1. elementary step NH3* → NH2* + H* on NH-covered Mo(110) with 7.1 preadsorbed NH per nm², surface cell area 1.12 nm²: rev-vdW-DF2 (remark: this method missed its lab check on clean surfaces' barriers; the layer has a lower arrangement that the search missed; counts from the reactant's rearranged layer; the search may have missed a lower arrangement of the layer; any barrier to entering the layer is left out) transition-state level on the energy profile, with the gas-phase reactant as zero -0.09 eV
2. a-SiO2 surface at a coverage of 4.1 OH/nm², band of the Si-C stretch of CH2 bonded to C and Si (mixed with the skeletal bend at Si bonded to C, two Cl and O; one mode per cell) at the reacting site after the step O-H* + Si(nPr)Cl3 → O-Si(nPr)Cl2* + HCl, cell area 1.5 nm²: GGA-PBEsol (remark: not checked against measurements; one small patch, and a learned potential made the glass; the product may have lower forms; rough, from few k-points) infrared intensity per cell, sum of the two in-plane polarizations 8.6 km/mol
3. ordered Si0.5Ge0.5 in F-43m, Si PKA, 144-atom simulation box at 0 K, 4 bonded Ge neighbours, knock-on along [-1 -0.72 0.65] at 11° to the direction towards one of them, Ge atom 2.4 Å forward along the recoil axis and 0.5 Å off it: r2SCAN molecular dynamics max. PKA displacement (E_PKA = 18.8 eV) 4.71 Å, max. PKA displacement (E_PKA = 20.6 eV) 2.92 Å
4. I⁺ fragment ion production via e⁻ + MoO2ClI → MoO2Cl + I⁺ + 2e⁻ in the gas phase: CCSD(T)//ωB97X-D3(BJ) (remark: not checked against measurements; some of this molecule's thresholds have a large triples correction; includes a large, rough spin-orbit shift) thermodynamic energy threshold E_thr at 0 K 13.10 eV
5. wz-AlN alloyed with P at an anion fraction of 2.08%, supercell of Al48PN47, σ_ij = 0 for all components: HSE longitudinal wave velocity along the c axis at constant electric displacement 11.07 km s⁻¹
6. amorphous 1:2:1 indium-gallium-zinc oxide, O atom (bonded to 1 In and 2 Ga; 2.44 Å from the defect) at interstitial H (charge +1; as a hydroxyl; nearest metals Zn at 2.4 Å, Ga at 2.4 Å, In at 2.4 Å, Ga at 2.8 Å and In at 2.8 Å): HSE06 on r2SCAN geometries (remark: such values missed their lab check; a learned potential made the glass) electric quadrupole coupling constant C_Q of the O-17 nucleus 6.41 MHz
7. β-Si3N4(0001) with 6.0 OH/nm² and 6.0 NH/nm², tris(acetylacetonato)ruthenium adsorbed, 1.50 nm² supercell: r2SCAN+rVV10 (remark: a lower, reacted state exists; the slab has a lower form) shortest O–H distance between the molecule and the surface (O in the molecule, H in the surface) 1.70 Å, net Bader charge of the adsorbed molecule 0.06 e
8. Al(NH3)Cl3(s), 8-formula-unit primitive cell of the Pbca molecular solid: r2SCAN+rVV10//rev-vdW-DF2 (remark: the same calculation in rev-vdW-DF2 missed its lab check on differences between like compounds; melting and decomposition are ignored) decimal logarithm of the saturated vapour pressure in Pa at 25 °C -4.5, decimal logarithm of the saturated vapour pressure in Pa at 125 °C 0.3, decimal logarithm of the saturated vapour pressure in Pa at 175 °C 1.8, decimal logarithm of the saturated vapour pressure in Pa at 225 °C 3.1, equilibrium sublimation temperature at p = 1 Torr 459 K
9. electron-attachment-induced cleavage of vapor-phase CFClBrI into neutral CClBrI and the atomic fluorine anion: r2SCAN-D4//ωB97X-D3(BJ) (remark: not checked against measurements) thermodynamic energy threshold E_thr at 0 K 0.98 eV
10. acid dissociation [CoCl2(H2O)4] ⇌ [CoCl2(OH)(H2O)2]⁻ + H2O + H⁺ in aqueous solution: r2SCAN-D4/SMD//B3LYP-D4 with 12 explicit outer waters (remark: the same calculation in ωB97M-V/SMD missed its lab check; the method's mean absolute error on like measurements is 2.6 log units) pK_a at 25 °C 6.1
11. wurtzite-type AlN with boron substituted on 16.7% and lutetium on 16.7% of the cation sites, fully relaxed Al32B8Lu8N48 supercell, one special quasi-random structure: r2SCAN+rVV10 longitudinal wave velocity along the c axis at constant electric displacement 7.73 km s⁻¹
12. low-density a-InGaZnO4 (ρ = 4.75 g/cm³), O atom (bonded to 1 In, 1 Ga and 1 Zn; 3.46 Å from the defect) at interstitial H (charge -1; as H on metal; nearest metals Ga at 1.5 Å, Ga at 3.2 Å and In at 4.0 Å): r²SCAN (remark: not checked against measurements; a learned potential made the glass; usually not the lowest form at this charge; without the cell's charged background, about 0.2 eV higher per unit of positive charge; with the core hole its sign may differ) ΔE_B(O 1s, initial state) with respect to the pristine-film O average -0.42 eV, change in the atom's initial-state O 1s binding energy on introducing the defect -0.01 eV
13. polar orthorhombic Hf0.5Zr0.5O2 (space group Pca2₁), mechanically free, single SQS configuration Hf16Zr16O64, uniform polarization flip, spacer layers turn polar and polar layers turn into spacers: r2SCAN+rVV10 average relative displacement of anions and cations on polarization reversal 0.574 Å, effective charge per anion over the polarization reversal path -1.96 e
14. bare Cu(111) surface, (cyclopentadienyl)tris(dimethylamido)hafnium adsorbed on a full inhibitor layer of pyridine (bound by pyridine → C5H4N* + ½ H2; 4.7 per nm²), less one molecule per cell,, 1.48 nm² supercell: transition-state theory on rev-vdW-DF2//r2SCAN+rVV10 (remark: not checked against measurements; with estimated vibrations) log10 of the rate constant for non-dissociative desorption in s⁻¹ at 150 °C 11.8
15. aqueous Si(NH2)-NH at a corner of the cage Si4(NH)6, whose other corners bear H, initial state, bond at the dash not yet attacked: ωB97M-V/SMD//B3LYP-D4 Si–N(leaving group) Wiberg bond index 0.74, IAO net charge q(Si) of the central atom 1.72 e, q_IAO(leaving N) -1.20 e, highest occupied molecular orbital (HOMO) energy -9.176 eV, energy of the lowest unoccupied molecular orbital (which may be diffuse) 0.731 eV
16. O⁻ formation from gaseous MoO2Br2 by electron-induced ion-pair dissociation, leaving MoOBr2⁺: PBE0-D3(BJ)//ωB97X-D3(BJ) (remark: not checked against measurements) thermodynamic energy threshold E_thr at 0 K 13.42 eV
17. clean RuAl(110) slab, surface Ru atom (bonded to 6 Al and 4 Ru, and to Si and Cl of the adsorbate; 0.2 Å above the adsorbate-free surface's top heavy atom; one of 2 alike) beside reacted Si2Cl6 (split into Cl3Si2 (on Ru) and 3 × Cl (on Al and Ru)), adsorbed at a surface density of 1.00 × 10¹⁴ per cm²: r2SCAN on r2SCAN+rVV10 geometries (remark: other products may be lower) ground-state Bader charge of Ru -1.49 e, q_Bader(Ru) with the core hole (hole charge included) -1.38 e, initial-state ΔBE(Ru 3d5/2) range across like atoms (max − min) 0.07 eV
18. Si(100)-(2×1):H, one H per surface dimer atom, reaction Si-H* + SiMe3(NMe2) → Si-SiMe3* + HNMe2 (ligand exchange on a hydrogen-ended surface), 1.18 nm² surface cell: r2SCAN+rVV10 formed Si-Si bond length in the final state (FS) 2.37 Å
19. Ir(CH2CHCH2)2/IrSi(011), Si-terminated, axes b < a < c: rev-vdW-DF2 d(Ir_ads–Si_surf), shortest 2.33 Å, minimum Ir-Ir bond length between adsorbate and surface 2.78 Å, d(C_ads–Si_surf), shortest 1.88 Å, d(C_ads–Ir_surf), shortest 2.23 Å, longest intra-adsorbate C-C bond length 1.53 Å, longest Ir-C bond length in the adsorbate 2.23 Å
20. the gas-phase dissociation GaMe2(OPh)⁻ → GaMe2 + OPh⁻: ωB97M-V//ωB97X-D3(BJ) (remark: not checked against measurements) dissociation energy D_0 1.67 eV
21. the (011) surface of antipolar orthorhombic (Pbca) HfO2, long axis a, with water at a chemical potential of -1.5 eV from a free molecule's energy at 0 K, lowest termination found: r2SCAN+rVV10 (remark: not checked against measurements) water coverage 4.1 H2O per nm²
22. Si2W, (3 2 -1) free surface, C11b structure, unreconstructed, vicinal to (110), third lowest-energy edge termination in PBEsol at midway chemical potentials, whose least coordinated atom is W with 5 neighbours, with 1 fewer Si atom per period than the crystal and its terraces would have: RPBE on rescaled PBEsol geometries (remark: not checked against measurements) E_vac − E_F 3.89 eV
23. amorphous 10:1:1 indium-gallium-zinc oxide, O atom (bonded to 4 In; 3.27 Å from the defect) at an O vacancy (charge 0; the missing O was bonded to 4 In; nearest metals In at 1.9 Å, In at 2.1 Å, In at 2.3 Å, In at 2.3 Å and In at 3.4 Å): LAK on r2SCAN geometries (remark: such values missed their lab check; a learned potential made the glass) electric quadrupole coupling constant C_Q of the O-17 nucleus 1.63 MHz
24. gas-phase dissociative electron attachment e⁻ + WO(NMe2) → W(NMe2) + O⁻: B2GP-PLYP-D3(BJ)//ωB97X-D3(BJ) (remark: not checked against measurements) thermodynamic energy threshold E_thr at 0 K 6.09 eV